Computed values

4H-SiC (P63mc) at a substitutional Sb doping level of 7.6×10²⁰/cm³ (1.56% of Si lattice sites), periodic neutral impurity centers of 3m symmetry, hexagonal site with a first shell of 4 C, pristine r2SCAN lattice vectors, non-SOC calculation by TASK on r2SCAN geometries (remark: the same calculation in HSE06 missed its lab check; another form is close in energy, and other methods may prefer it) => electron optical mass (pristine host, rigid-band model, same carrier concentration) 0.407 mₑ, unscreened plasma energy of the undoped host in the rigid-band approximation at the same electron concentration 1.60 eV
Fd-3m silicon host with antimony impurities at 3.12% occupancy of the Si site (1.5×10²¹ cm⁻³), neutral dopants in a periodic supercell, undoped r2SCAN lattice parameters, without SOC by r²SCAN (remark: the same calculation in HSE06 missed its lab check) => electron optical mass (pristine host, rigid-band model, same carrier concentration) 0.369 mₑ, unscreened plasma energy of the undoped host in the rigid-band approximation at the same electron concentration 2.41 eV
SiGe (F-43m) with Al replacing 3.7% of the Ge atoms (8.7×10²⁰ cm⁻³), neutral dopants arranged periodically in an ordered alloy, fixed undoped r2SCAN cell, without spin-orbit interaction by r²SCAN (remark: the same calculation in HSE06 missed its lab check) => Drude effective mass for an equal density of holes in the rigid bands of the undoped host 0.325 mₑ, unscreened plasma energy E<sub>p</sub> for an equal density of holes in the frozen band structure of the undoped crystal 1.92 eV
2H polytype of WSe<sub>2</sub> (P63/mmc) with arsenic replacing 6.25% of the selenium (2.0×10²¹ dopant atoms per cm³), layered bulk, neutral dopants in a periodic supercell, undoped r2SCAN+rVV10 lattice parameters, without SOC by TASK on r2SCAN+rVV10 geometries (remark: the same calculation in HSE06 missed its lab check; the sampled k-points may miss some valleys) => optical mass of the pristine host at the same hole density with compensating jellium 0.873 mₑ, unscreened plasma frequency ħω_p (undoped host, same hole density, compensating jellium) 1.78 eV
SiGe (F-43m) with B replacing 3.12% of the Ge atoms (7.3×10²⁰ cm⁻³), neutral dopants arranged periodically in an ordered alloy, fixed undoped r2SCAN cell, without spin-orbit interaction by LAK on r2SCAN geometries (remark: the same calculation in HSE06 missed its lab check) => Drude effective mass for an equal density of holes in the rigid bands of the undoped host 0.334 mₑ, unscreened plasma energy E<sub>p</sub> for an equal density of holes in the frozen band structure of the undoped crystal 1.74 eV
3C-SiC (space group F-43m) doped with 1.5×10²¹ cm⁻³ N occupying 3.12% of the C sites, neutral dopants in a periodic supercell, undoped r2SCAN lattice parameters, without SOC by r²SCAN (remark: the same calculation in HSE06 missed its lab check) => electron optical mass (pristine host, rigid-band model, same carrier concentration) 0.372 mₑ, unscreened plasma energy of the undoped host in the rigid-band approximation at the same electron concentration 2.37 eV
4H-SiC (P63mc) with Ga on 2.78% of the Si sites (1.3×10²¹ cm⁻³), periodic array of neutral dopants, site beside 4 C (hexagonal), at the undoped r2SCAN lattice, site symmetry 3m, no spin-orbit coupling by TASK on r2SCAN geometries (remark: the same calculation in HSE06 missed its lab check; another form is close in energy, and other methods may prefer it) => Drude effective mass for an equal density of holes in the rigid bands of the undoped host 1.01 mₑ, unscreened plasma energy E<sub>p</sub> for an equal density of holes in the frozen band structure of the undoped crystal 1.35 eV
Si<sub>3</sub>Ge in the P-4m2 structure with 1.56% substitution of Ge by Al (1.9×10²⁰ cm⁻³), neutral dopants arranged periodically in an ordered alloy, fixed undoped r2SCAN cell, without spin-orbit interaction by r²SCAN (remark: the same calculation in HSE06 missed its lab check) => Drude effective mass for an equal density of holes in the rigid bands of the undoped host 0.315 mₑ, unscreened plasma energy E<sub>p</sub> for an equal density of holes in the frozen band structure of the undoped crystal 0.908 eV
2H polytype of MoS<sub>2</sub> (P63/mmc) with phosphorus replacing 6.25% of the sulfur (2.3×10²¹ dopant atoms per cm³), layered bulk, neutral dopants in a periodic supercell, undoped r2SCAN+rVV10 lattice parameters, without SOC by r2SCAN on r2SCAN+rVV10 geometries (remark: the same calculation in HSE06 missed its lab check) => Drude effective mass for an equal density of holes in the rigid bands of the undoped host 0.963 mₑ, unscreened plasma energy E<sub>p</sub> for an equal density of holes in the frozen band structure of the undoped crystal 1.82 eV
SiGe (F-43m) with In replacing 3.7% of the Si atoms (8.7×10²⁰ cm⁻³), neutral dopants arranged periodically in an ordered alloy, fixed undoped r2SCAN cell, without spin-orbit interaction by TASK on r2SCAN geometries (remark: the same calculation in HSE06 missed its lab check) => Drude effective mass for an equal density of holes in the rigid bands of the undoped host 0.301 mₑ, unscreened plasma energy E<sub>p</sub> for an equal density of holes in the frozen band structure of the undoped crystal 1.99 eV
crystalline silicon (Fd-3m) with 2.3×10²⁰ cm⁻³ of gallium impurities occupying 0.463% of the lattice sites, neutral dopants in a periodic supercell, undoped r2SCAN lattice parameters, without SOC by LAK on r2SCAN geometries (remark: the same calculation in HSE06 missed its lab check) => Drude effective mass for an equal density of holes in the rigid bands of the undoped host 0.349 mₑ, unscreened plasma energy E<sub>p</sub> for an equal density of holes in the frozen band structure of the undoped crystal 0.953 eV
2H polytype of MoSe<sub>2</sub> (P63/mmc) with arsenic replacing 6.25% of the selenium (2.0×10²¹ dopant atoms per cm³), layered bulk, neutral dopants in a periodic supercell, undoped r2SCAN+rVV10 lattice parameters, without SOC by TASK on r2SCAN+rVV10 geometries (remark: the same calculation in HSE06 missed its lab check) => Drude effective mass for an equal density of holes in the rigid bands of the undoped host 1.01 mₑ, unscreened plasma energy E<sub>p</sub> for an equal density of holes in the frozen band structure of the undoped crystal 1.66 eV
SiGe (F-43m) with Ga on 6.25% of the Si sites (1.5×10²¹ cm⁻³), ordered alloy, periodic array of neutral dopants, at the undoped r2SCAN lattice, no spin-orbit coupling by HSE06 on r2SCAN geometries (remark: this method missed its lab check) => Drude effective mass for an equal density of holes in the rigid bands of the undoped host 0.349 mₑ, unscreened plasma energy E<sub>p</sub> for an equal density of holes in the frozen band structure of the undoped crystal 2.41 eV
4H-SiC (P63mc) at a substitutional N doping level of 3.8×10²⁰/cm³ (0.781% of C lattice sites), periodic neutral impurity centers of 3m symmetry, hexagonal site with a first shell of 4 Si, pristine r2SCAN lattice vectors, non-SOC calculation by r²SCAN (remark: the same calculation in HSE06 missed its lab check; another form is close in energy, and other methods may prefer it) => electron optical mass (pristine host, rigid-band model, same carrier concentration) 0.407 mₑ, unscreened plasma energy of the undoped host in the rigid-band approximation at the same electron concentration 1.13 eV
2H-stacked WS<sub>2</sub> (P63/mmc) in which tantalum substitutes for 2% of the tungsten atoms (impurity density 3.7×10²⁰ cm⁻³), layered bulk, neutral dopants in a periodic supercell, undoped r2SCAN+rVV10 lattice parameters, without SOC by LAK on r2SCAN+rVV10 geometries (remark: the same calculation in HSE06 missed its lab check) => Drude effective mass for an equal density of holes in the rigid bands of the undoped host 0.692 mₑ, unscreened plasma energy E<sub>p</sub> for an equal density of holes in the frozen band structure of the undoped crystal 0.856 eV
2H-MoSe2 (P63/mmc) with Ta on 3.12% of the Mo sites (5.0×10²⁰ cm⁻³), bulk layered crystal, periodic array of neutral dopants, at the undoped r2SCAN+rVV10 lattice, no spin-orbit coupling by TASK on r2SCAN+rVV10 geometries (remark: the same calculation in HSE06 missed its lab check) => Drude effective mass for an equal density of holes in the rigid bands of the undoped host 0.947 mₑ, unscreened plasma energy E<sub>p</sub> for an equal density of holes in the frozen band structure of the undoped crystal 0.857 eV